Sc2Rh5AlB2 in P4/mbm by DFT (r2SCAN) => plasma frequency 2.60 eV, rms Fermi velocity 3.66 ×10⁵ m/s, resistivity times mean free path 28.7 ×10⁻¹⁶ Ω m², lowest plasma frequency 2.12 eV, highest plasma frequency 3.36 eV, resistivity times mean free path along best axis 18.0 ×10⁻¹⁶ Ω m²
Ca2CuZn3Ga4 in P-4m2 by DFT (r2SCAN) => wavelength (dip in reflectance) 520 nm, reflectance (dip in reflectance) 50 %